First-principles data

Calculations on WHfO₅ (#6) (-1% biaxial strain in the (001) plane) with r2SCAN meta-GGA yield a calculated smallest direct gap of 2.029 eV.
Calculations on ordered Ge₀.₂₅Si₀.₇₅O₂ (#65) with GW (G0W0 from r2SCAN) yield a calculated smallest direct gap of 7.038 eV.
Calculations on C₆H₆Br₂N₂O (#2) with r2SCAN+D3(BJ) yield a calculated smallest direct gap of 2.965 eV.
With HISS+SOC, we obtain for alpha-NbO₂ a calculated smallest direct gap of 2.083 eV.
Calculations on Zn₂PbBaO₂S₂ (#156) with B3LYP yield a calculated smallest direct gap of 3.749 eV.
With PBEsol+D3, we obtain for Ga₂AlAg₃S₆ (#159) (+0.8% uniaxial strain along [11-20]) a calculated smallest direct gap of 1.239 eV.
Calculations on thortveitite-type Mg2As2O7 (C2/m) with PBEsol0 yield a calculated smallest direct gap of 6.049 eV and a median energy of the optical transitions of 13.33 eV.
With HSE06 hybrid DFT, we obtain for Al₇As₄Sb₃ (#146) (+1.6% uniaxial strain along [0001]) a calculated smallest direct gap of 2.255 eV, a hole mass (harmonic mean over directions) of 0.240 m_e, an energy relative to the unstrained cell of 2.399 meV/atom and a uniaxial stress, positive in tension of 1.884 GPa.
With HSE06 hybrid DFT, we obtain for MgB₂SiN₄ (#121) a calculated smallest direct gap of 4.317 eV.
Calculations on InAlAgLiS₄ (#82) (+0.75% shear strain between [001] and [100]) with evGW0@r2SCAN yield a calculated smallest direct gap of 3.507 eV.
Calculations on HgGaCl4 (P-1) (+1.2% uniaxial strain along [100]) with DD-PBE0 yield a calculated smallest direct gap of 5.253 eV.
With r2SCAN+D3(BJ)-ATM, we obtain for Al₂Ga₂Sc₃N₇ (#160) (-1.2% uniaxial strain along [11-20]) a calculated smallest direct gap of 1.593 eV.
With HSE06 hybrid DFT, we obtain for LuLiTe₂ (#166) a calculated smallest direct gap of 3.175 eV and a hole mass (harmonic mean over directions) of 0.352 m_e.
With DD-r2SCANH, we obtain for delta-VPO₅ (-1% uniaxial strain along [001]) a calculated smallest direct gap of 4.598 eV.
Calculations on Zn2CdS3 (Cmc21) with GW (G0W0 from r2SCAN) yield a calculated smallest direct gap of 3.022 eV.
Calculations on ordered NaTa₀.₂₅Nb₀.₇₅N₂ (#81) with HSE06 hybrid DFT yield a calculated smallest direct gap of 3.428 eV and a median energy of the optical transitions of 6.279 eV.